Computed values

[HSE06] cubic aluminum arsenide, potassium dopant on an aluminum site: nearest-neighbour K–As distance, charge state 0 = 2.91 Å, off-center displacement of K (charge state 0) = 1.23 Å, nearest-neighbour K–As distance, charge state -1 = 2.80 Å, off-center displacement of K (charge state -1) = 1.07 Å, nearest-neighbour K–As distance, charge state -2 = 2.82 Å, off-center displacement of K (charge state -2) = 0.99 Å